Q: What does r2SCAN on HSE06 geometries give for Zn on Ga's site next to Zn on Ga's site in wurtzite GaN (P63mc) (charge -1, spin 1/2, about Cs symmetry)?
A: The combined contribution of all gallium atoms to the net spin magnetisation is -0.01 electrons, the combined contribution of all nitrogen atoms to the net spin magnetisation is 0.93 electrons and the combined contribution of all zinc atoms to the net spin magnetisation is 0.08 electrons.

Q: What does r2SCAN on HSE06 geometries give for Rh on Ga's site in InGaZnO4 (P2/m) (Ga and Zn ordered in rows, charge 0, spin 1, about Cs symmetry)?
A: The combined contribution of all gallium atoms to the net spin magnetisation is 0.02 electrons, the combined contribution of all indium atoms to the net spin magnetisation is 0.00 electrons, the combined contribution of all oxygen atoms to the net spin magnetisation is 0.52 electrons, the combined contribution of all rhodium atoms to the net spin magnetisation is 1.43 electrons and the combined contribution of all zinc atoms to the net spin magnetisation is 0.04 electrons.

Task: estimate the HSE06 result for the gallium–titanium complex (Ga(Zr)–Ti(Zr)) in m-zirconia (spin-1/2 center with charge 0 and roughly C1 symmetry) (remark: a lower, rearranged state exists).
Answer: combined contribution of all gallium atoms to the net spin magnetisation 0.00 electrons, combined contribution of all oxygen atoms to the net spin magnetisation 1.05 electrons, combined contribution of all titanium atoms to the net spin magnetisation -0.04 electrons and combined contribution of all zirconium atoms to the net spin magnetisation -0.01 electrons

Q: What does r2SCAN on HSE06 geometries give for the lithium–vacancy complex (Li(Ga)–V(O)) in beta-gallium oxide (C2/m) (-1 charge state, total spin 1/2, 3-coordinate O site (average O–Ga distance 1.91 Å) and 6-coordinate Ga site (average Ga–O distance 2.00 Å), approximate point group C1) (remark: this charge is never the stable one)?
A: The combined contribution of all gallium atoms to the net spin magnetisation is 0.60 electrons, the combined contribution of all lithium atoms to the net spin magnetisation is 0.03 electrons and the combined contribution of all oxygen atoms to the net spin magnetisation is 0.36 electrons.

Q: What does HSE06 give for a platinum-for-gallium substitution in cubic gallium phosphide (-2 charge state, S = 1/2, symmetry close to Cs)?
A: The combined contribution of all gallium atoms to the net spin magnetisation is 0.14 electrons, the combined contribution of all phosphorus atoms to the net spin magnetisation is 0.44 electrons and the combined contribution of all platinum atoms to the net spin magnetisation is 0.42 electrons.

Task: estimate the PBEsol on HSE06 geometries result for Ga on Mg's site next to Li on Mg's site in MgO (Fm-3m) (charge +1, spin 1/2, about Cs symmetry) (remark: HSE06, which gave the structure, may spread the hole too far).
Answer: combined contribution of all gallium atoms to the net spin magnetisation 0.00 electrons, combined contribution of all lithium atoms to the net spin magnetisation 0.00 electrons, combined contribution of all magnesium atoms to the net spin magnetisation -0.02 electrons and combined contribution of all oxygen atoms to the net spin magnetisation 1.02 electrons

Q: What does DD-PBE0 on HSE06 geometries give for the gallium–gallium complex (Ga(Ti)–Ga(Ti)) in rutile titanium dioxide (spin-1/2 center with charge -1 and roughly C2 symmetry) (remark: this charge is never the stable one)?
A: The combined contribution of all gallium atoms to the net spin magnetisation is -0.01 electrons, the combined contribution of all oxygen atoms to the net spin magnetisation is 1.06 electrons and the combined contribution of all titanium atoms to the net spin magnetisation is -0.04 electrons.